Compound & Space group & System & Functional & Remark & Result & measured \\
\hline
ZnTi2Zr2 & Cmmm, #65 & - & PET-OMat-S (machine-learned potential) & without LO-TO splitting & top zone-centre optical mode 224 1/cm & - \\
Na2CaGe & Fm-3m & - & hybrid DFT (HSE06) & without LO-TO splitting & top zone-centre optical mode 199 1/cm & - \\
Sr4Te3 & R-3m, #166 & - & MACE-MPA-0+D3(BJ) (machine-learned potential) & without LO-TO splitting & top zone-centre optical mode 143 1/cm & - \\
Cd3Mg2Ba & P4/mmm, #123 & - & hybrid DFT (HSE06) & - & minimum optical phonon frequency ω_min at the Γ point (imaginary modes negative) 55.88 1/cm & - \\
Al2PtRu2IrMn2 & P-4m2, #115 & - & DFT (PBEsol) & - & polycrystalline transverse sound velocity 3.086 km/s; Debye temperature Θ_D from the average sound velocity 432.7 K & - \\
C10H8As3O6V & C2, #5 & - & HSE06+D3(BJ) & - & computed band gap 2.55 eV & - \\
Ge3SiC6 & R3m & - & r²SCAN+rVV10 & - & formation enthalpy 0.81 eV/atom & - \\
CO2 & P42/mnm, #136 & - & DFT (r2SCAN) & - & density 2.681 g/cm³; avg. NN distance r_NN 1.462 Å; unit-cell edge length a 5.045 Å; unit-cell parameter c 2.142 Å; smallest separation between any carbon atom and another atom 1.462 Å & CO2 (cubic, Pa-3): density 1.56 g/cm³ (194 K) \\
NaLiGeTeO6 & R3 & on the lattice of NaLiTiTeO6 & hybrid DFT (HSE06) & - & avg. NN distance r_NN 1.957 Å; average distance from the Ge site to its 6 nearest neighbors 1.926 Å & - \\
GaHgMn2 & P4/mmm, #123 & - & DFT (r2SCAN) & doubtful & mean atomic volume 16.9 Å^3/atom & - \\
MnMg3O4 & Cmmm, #65 & - & DFT (PBEsol) & not the ground state & highest spin magnetic moment among all atomic sites 4.249 Bohr magnetons & - \\
GaCdNb4C2 & P-6m2, #187 & - & DFT (PBEsol) & - & power reflection coefficient at 589 nm 43.31 %; n at 589 nm 3.349; k (589 nm) 2.171; n at 193 nm 1.944; k (193 nm) 2.421 & - \\
UCo5Si3 & P4/mmm & +0.75% biaxial strain in the (001) plane & MACE-MPA-0 (machine-learned potential) & - & strain energy E_s 0.690 meV per atom; average in-plane stress (σ_xx + σ_yy)/2 (tensile > 0) 1.159 GPa & - \\
Li3AuI4 & Amm2 & - & DSH & - & computed band gap 4.04 eV & - \\
In3Sc3Sb2Se4 & P-1, #2 & - & TM & doubtful: it includes the strain energy of another functional's geometry & formation enthalpy -0.87 eV/atom & - \\
MnFe5Ga4 & P4/mmm & +3.38% shear strain between [100] and [001] & OFR2 & - & net magnetic moment μ 0.48 μB per atom & - \\
Ni3Co4 & I4/mmm, #139 & - & DFT (PBEsol) & - & C13 196.3 GPa; C33 324.5 GPa; C44 165.9 GPa; highest spin magnetic moment among all atomic sites 1.667 Bohr magnetons; ν (Hill average) 0.294; longitudinal sound velocity v_l (polycrystalline) 6.444 km/s & - \\
Al5P2AsSb2 & Imm2, #44 & at 3 gigapascals & hybrid DFT (HSE06) & - & mean atomic volume 23.3 Å^3/atom & - \\
GaIn3Sb4 & P-4m2, #115 & - & DFT (r2SCAN) & - & mean atomic volume 33.6 Å^3/atom & - \\
YAg2Al2 & I4/mmm & - & DFT-LDA & - & mean atomic volume 19.0 Å^3/atom & - \\
SbP3 & R3 & - & MACE-MPA-0 (machine-learned potential) & - & mean atomic volume 22.7 Å^3/atom & - \\
Rh6Pt & C2/m & - & DFT (r2SCAN) & - & density of electronic states g(E) within roughly 0.2 eV on either side of the Fermi level 1.347 states/eV per atom; Voigt–Reuss–Hill shear modulus 153.6 GPa; Young's modulus E in the Hill approximation 389.8 GPa; ν (Hill average) 0.269; longitudinal sound velocity v_l (polycrystalline) 5.929 km/s; polycrystalline transverse sound velocity 3.333 km/s & - \\
Ca3Ag2Zn2P4 & P-3m1 & - & PET-OMat-S (machine-learned potential) & - & formation enthalpy -0.71 eV/atom & - \\
Sb3AsP12 & R3m & - & r²SCAN+rVV10 & - & formation enthalpy 0.18 eV/atom & - \\
C12H8Br2AuN4 & P-1, #2 & at 10 gigapascals & MS-PBEl & doubtful: the average over energy may be far from the value at the Fermi level itself, and can even change the other way & density of electronic states g(E) within roughly 0.4 eV on either side of the Fermi level 0.102 states/eV per atom & - \\
PbNbF6 & Fm-3m & - & DFT (PBEsol) & without LO-TO splitting & top zone-centre optical mode 582 1/cm & - \\
Sc3YBN5 & Imm2, #44 & - & hybrid DFT (HSE06) & - & computed band gap 0.84 eV & - \\
Au3Pt4Cr & I4/mmm, #139 & - & DFT (r2SCAN) & - & density of electronic states g(E) within roughly 0.2 eV on either side of the Fermi level 0.604 states/eV per atom; spin polarization P close to the Fermi level 30.19 %; highest spin magnetic moment among all atomic sites 3.355 Bohr magnetons & - \\
c-BP & - & - & WC & - & electron band mass 0.30 m_0 & electron mass 0.67 m_e (zincblende, 300 K) \\
SrBiCuS2Se & Cmcm & - & DFT (r2SCAN) & - & formation enthalpy -1.02 eV/atom & - \\
PtCuAl2 & Cmme & - & DFT-LDA & doubtful: it includes the strain energy of another functional's geometry & formation enthalpy -0.64 eV/atom & - \\
TiSnBa2O6 & Fm-3m, #225 & uniaxial strain ε = -1.5% along [110] & GW (G₀W₀@PBE) & - & computed minimum direct band gap 4.876 eV & - \\